Calculated properties

Cs2IrCl4Br2 [I4/mmm], (101) surface, 11.9 Å film by DFT (LDA) (remark: doubtful: it includes the strain energy of another functional's geometry) => surface energy 0.1 J/m²
Se6SnTaZr [Cm], freestanding sheet, 2 ML by rVV10 (remark: doubtful) => work function 5.5 eV
As2KORbSc2 [I4mm] by DFT-PBEsol => shear modulus (Hill average) 25.73 GPa, Young's modulus (Hill average) 62.24 GPa, elastic constant C11 114.2 GPa, elastic constant C12 47.50 GPa, elastic constant C13 11.33 GPa, elastic constant C33 31.48 GPa
Br6GePb2 [P-31m], freestanding sheet, 1-layer by rVV10 => ionization potential 6.9 eV
AlNiP [F-43m] by MACE-MPA-0 (machine-learned potential) => longitudinal speed of sound in a polycrystal 5.991 km/s, transverse speed of sound in a polycrystal 2.353 km/s, elastic Debye temperature 331.4 K
Cu3Ge [I4/mmm], (100) surface, 3.7 Å film by DFT-r2SCAN => density of states within about 0.2 eV of the Fermi level 0.346 states/eV per atom
ordered RuGe0.5Si0.5 [Fm-3m] by DFT-r2SCAN => density of states within about 0.4 eV of the Fermi level 0.171 states/eV per atom
AuCu5Sn6 [P-31m] by DFT-PBEsol => volume 19 Å³ per atom
CV3 [Pmmn], neutral native carbon interstitial (C_i), 32-site supercell, μ_C at the C-rich limit by r2SCAN+D3(BJ)-ATM (remark: doubtful: it includes the strain energy of another functional's geometry) => defect formation energy -0.5 eV
BaGa2In2 [I4/mmm] by MS-B86bl => density of states within about 0.2 eV of the Fermi level 0.244 states/eV per atom
Sb6Se4Te5 [C2/m], freestanding sheet, 2 ML by MACE-MPA-0+D3(BJ) (machine-learned potential) => cleavage energy 0.4 J/m²
Ti5SbP2 [I4/mcm] by DFT-PBEsol => energy of formation -1.1 eV per atom
GaNaO2(010) surface [Pna2_1], 10.8 Å thick film by HSE03 => electron affinity 2.9 eV
AlBGaP3 [P3m1], neutral boron-on-phosphorus antisite (BP) (site 2 of 6), 48-atom simulation cell by DFT-HSE06 => calculated widest gap near the Fermi level 0.232 eV, calculated gap between filled and empty levels 0.232 eV
HHoO(110) surface [F-43m], 3.7 Å thick film by DFT-HSE06 => largest spin moment on one atom 3.945 μB
VFe2Pt2, (001) film, about 8 Å thick ({110} on the underlying tetragonal axes) by PBEsol+DMFT => calculated band gap 0.0 eV